Fe2Zn (space group I41/amd, No. 141); r²SCAN; mean Bader basin volume (Fe) 12.2 Å³; mean Bader basin volume (Zn) 12.5 Å³
VCoP (space group Pnma, No. 62); r²SCAN; field gradient Vzz (V) 2.12 ×10²¹ V/m²; field gradient's asymmetry (V) 0.90; quadrupole coupling size (V) 2.66 MHz; highest NQR line (V) 0.521 MHz; field gradient Vzz (Co) 0.96 ×10²¹ V/m²; field gradient's asymmetry (Co) 0.41
RhCuGa6 (space group Cmmm, No. 65); r²SCAN; nearest neighbours (Cu–Ga) 2.49 Å; nearest neighbours (Rh–Ga) 2.50 Å; nearest neighbours (Ga–Ga) 2.59 Å
C30H22N8O2 (space group P-1); r2SCAN+rVV10; elastic constant (C45) 3.4 GPa; elastic constant (C46) 2.7 GPa; elastic constant (C56) 1.5 GPa
Au8In2Bi (space group P-1, No. 2); r²SCAN; permittivity at 633 nm (ε1) -18; permittivity at 633 nm (ε2) 19
La2Pd4Zn3Ge (space group P-4m2); r²SCAN; nearest neighbours (Pd–Zn) 2.49 Å; nearest neighbours (Pd–Ge) 2.52 Å; nearest neighbours (La–Pd) 3.25 Å
NbMoFe4 (space group F-43m, No. 216); r²SCAN; field gradient Vzz (Nb) 0.00 ×10²¹ V/m²; field gradient Vzz (Mo) 0.00 ×10²¹ V/m²; field gradient Vzz (Fe) -3.77 ×10²¹ V/m²; field gradient's asymmetry (Fe) 0.00
Sc2TiIr5B2 (space group P4/mbm); r²SCAN; field gradient Vzz (Sc) 0.69 ×10²¹ V/m²; field gradient's asymmetry (Sc) 0.78; quadrupole coupling size (Sc) 3.68 MHz; highest NQR line (Sc) 0.738 MHz; field gradient Vzz (Ti) -0.88 ×10²¹ V/m²; field gradient's asymmetry (Ti) 0.00
KCdGeP2 (space group P-1, No. 2); r2SCAN+rVV10; mean Bader charge (K) 0.80 e; mean Bader charge (Cd) 0.51 e; mean Bader charge (Ge) 0.50 e; mean Bader charge (P) -0.91 e
CsAgPuTe3 (space group Cmcm, No. 63); r2SCAN+rVV10; energy above hull 1 meV/atom; cohesive energy 3.56 eV/atom; density 6.74 g/cm³; formation energy with spin-orbit coupling -1.040 eV/atom
V4C3 (space group Cmmm, No. 65); r²SCAN; shear modulus 168 GPa; Young's modulus 413 GPa; Poisson ratio 0.23; density 5.77 g/cm³; hydrostatic bulk modulus 256 GPa; universal anisotropy index 0.18
Ca2PtGa12 (space group P4/mmm); r²SCAN; volume 19.3 Å³ per atom
potassium hexabromoselenate (space group Fm-3m, No. 225); r2SCAN+rVV10; nearest neighbours (Se–Br) 2.57 Å; nearest neighbours (K–Br) 3.66 Å
copper dialuminide (space group I41/amd, No. 141); r²SCAN; plasma frequency 7.32 eV; rms Fermi velocity 9.94 ×10⁵ m/s; resistivity times mean free path 9.74 ×10⁻¹⁶ Ω m²; lowest plasma frequency 5.44 eV; highest plasma frequency 8.09 eV; resistivity times mean free path along best axis 8.19 ×10⁻¹⁶ Ω m²
Ba2Mn2PO3F7 (space group P21/c); r2SCAN+U; formation energy -3.31 eV per atom
Sc2CrZrS6 (space group R3, No. 146); HSE06; calculated band gap 0.49 eV
dimolybdenum nitride (space group Pmmn, No. 59); r²SCAN; absorption of a small sphere in water (400 to 700 nm) 7.7 μm²/μm³; absorption of a small sphere in water (700 to 1350 nm) 3.4 μm²/μm³
RbTl2UI6 (space group R3, No. 146); r2SCAN+U; electron effective mass 3.30 electron masses
C3H14FGe2InN2O7 (space group P-1); r2SCAN+rVV10; shear modulus 14.5 GPa; Young's modulus 37.3 GPa; Poisson ratio 0.28; density 2.83 g/cm³; hydrostatic bulk modulus 25.1 GPa; universal anisotropy index 2.1
Zr2PtGe (space group P21/m, No. 11); r²SCAN; states at Fermi level with spin-orbit coupling 0.66 per eV per atom
C19H19NS (space group P21); r2SCAN+rVV10 shifted to the HSE06 gap; refractive index at long wavelengths 1.79; electronic permittivity 3.21; refractive index at 589 nm 1.84; birefringence at long wavelengths 0.222; birefringence at 589 nm 0.261; Abbe number 20
Sc2InGa2 (space group P4/mbm); r²SCAN; interband ε2 (3 eV) 14; interband ε2 (5 eV) 11
Ti3PdPtIn3 (space group P-6); r²SCAN; formation energy -0.55 eV per atom
CaNiAl4 (space group Pmma, No. 51); r²SCAN; electrons per atom (filled shells, Ni 3d) 8.9; band centre from the Fermi level (filled shells, Ni 3d) -3.05 eV; electrons per atom (filled shells, Al 3p) 2.4; band centre from the Fermi level (filled shells, Al 3p) -3.79 eV
tetraborane(10) (space group P21/c, No. 14); r2SCAN+rVV10; volume 8.1 Å³ per atom
TiNi4Zn (space group F-43m); r²SCAN; states at the Fermi level 0.67 per eV per atom
Sc2MgRuC (space group P4/mmm, No. 123); r²SCAN; bulk modulus 126 GPa
Sr3In2F12 (space group P4/mbm); r²SCAN; bulk modulus 74 GPa
Sc8GeSe4S3 (space group R-3m, No. 166); r²SCAN; interband ε2 (3 eV) 4.7; interband ε2 (5 eV) 7.9
SrCaHf2O6 (space group Imm2, No. 44); r2SCAN+SOC; valence spin splitting 0.00 meV; valence spin splitting coefficient α 0.06 eV Å; conduction spin splitting 0.00 meV; conduction spin splitting coefficient α 0.15 eV Å
Rb2Cu2US4 (space group C2/m, No. 12); r²SCAN; magnetic moment 0.00 μB per atom
YSbO4 (space group C2/c, No. 15), antimony-121 Mössbauer spectra; r²SCAN; isomer shift against InSb (Sb) 7.46 mm/s; quadrupole coupling (Sb) 3.90 mm/s; field gradient Vzz (Sb) -8.90 ×10²¹ V/m²; field gradient's asymmetry (Sb) 0.60